DFT results

Boltzmann equation in PET-MAD, on a structure that the potential relaxed and DFT didn't predicts that clinopyroxene magnesium metagermanate (#15) (temperature: 300) has a proportion of lattice thermal conductivity due to interband phonon tunnelling at 300 K (Boltzmann transport, machine-learned interatomic potential) of 4.00 %, a 4ph share of the total scattering rate of heat-carrying phonons at 300 K (phonon BTE with an ML potential) of 3.0 %, a phonon mean free path at which the normalized cumulative κ<sub>L</sub> reaches 0.5 (BTE with an MLFF, T = 300 K) of 61.5 nm, an a-axis lattice thermal conductivity at 300 K (BTE, machine-learned potential) of 10.13 W/(m·K), a κ<sub>L</sub> along b at 300 K (BTE, MLIP) of 9.24 W/(m·K) and a lattice thermal conductivity along the c axis at 300 K (BTE, MLIP) of 17.05 W/(m·K).
Boltzmann equation in PET-MAD, on a structure that the potential relaxed and DFT didn't predicts that CsZn4P3 (No. 123) (temperature: 300) has a proportion of lattice thermal conductivity due to interband phonon tunnelling at 300 K (Boltzmann transport, machine-learned interatomic potential) of 9.65 %, a 4ph share of the total scattering rate of heat-carrying phonons at 300 K (phonon BTE with an ML potential) of 8.9 %, a phonon mean free path at which the normalized cumulative κ<sub>L</sub> reaches 0.5 (BTE with an MLFF, T = 300 K) of 9.3 nm, an a-axis lattice thermal conductivity at 300 K (BTE, machine-learned potential) of 2.01 W/(m·K), a κ<sub>L</sub> along b at 300 K (BTE, MLIP) of 2.01 W/(m·K) and a lattice thermal conductivity along the c axis at 300 K (BTE, MLIP) of 0.80 W/(m·K).
Boltzmann equation in PET-MAD, on a structure that the potential relaxed and DFT didn't gives CaGa<sub>2</sub>P<sub>2</sub> (#194) (temperature: 300) a proportion of lattice thermal conductivity due to interband phonon tunnelling at 300 K (Boltzmann transport, machine-learned interatomic potential) of 2.13 %, a 4ph share of the total scattering rate of heat-carrying phonons at 300 K (phonon BTE with an ML potential) of 5.0 %, a phonon mean free path at which the normalized cumulative κ<sub>L</sub> reaches 0.5 (BTE with an MLFF, T = 300 K) of 34.7 nm, an a-axis lattice thermal conductivity at 300 K (BTE, machine-learned potential) of 9.11 W/(m·K), a κ<sub>L</sub> along b at 300 K (BTE, MLIP) of 9.11 W/(m·K) and a lattice thermal conductivity along the c axis at 300 K (BTE, MLIP) of 7.44 W/(m·K).